DFT results

[RPBE ΔSCF on r2SCAN+rVV10 geometries] adsorbate-free Ta(110), Mg atom (in C10H8Mg; bonded to 7 C, and to 3 Ta of the surface) of reacted MgCp2 (split into C10H8Mg (on Ta) and 2 × H (on Ta)), surface concentration Γ = 0.81 nm⁻² (remark: its lab check passed, but had no case like this; its calibration, in a metal, may not carry over; other products may be lower): Mg 2p3/2 core-level binding energy relative to E_F (calibrated against one experimental peak) = 50.36 eV
[HSE06 ΔSCF on r2SCAN+rVV10 geometries] clean MgO(100) slab, surface Mg atom (bonded to 5 O, and to Cl of the adsorbate; 0.1 Å above the adsorbate-free surface's top heavy atom) beside the adsorbed product of the step TiCl4 → TiCl3* + Cl*, surface concentration Γ = 0.71 nm⁻² (remark: its lab check passed, but had no case like this; its calibration, in a metal, may not carry over; the product may have lower forms): Mg 2p3/2 core ionization energy (relative to the vacuum level of the surface with no adsorbate, calibrated using one experimental peak) = 53.99 eV